formula  space group  theory  heat of formation [eV atom⁻¹]
monoclinic MgNiP2O7  C2  r2SCAN+U  -2.5
tetragonal Ag4HfTe4  I-42m  r2SCAN+rVV10  -0.3
orthorhombic MgSc2O4  Pnma  DFT (r2SCAN)  -3.4
BaFeF4  Cmc21  DFT (r2SCAN)  -3.3